DFT results

compound	space group	method	remark	formation energy [eV/atom]
monoclinic Y2C3N6	C2/m	DFT (LDA)	doubtful: it includes the strain energy of another functional's geometry	-1.00